Calculated properties

1. ordered GaAs0.5Sb0.5 (P1), substitutional In impurity at the Ga site (In_Ga) (site 8 of 8), 1/16 substitution: DFT (LDA) (remark: doubtful: it includes the strain energy of another functional's geometry) substitution energy E_sub 0.31 eV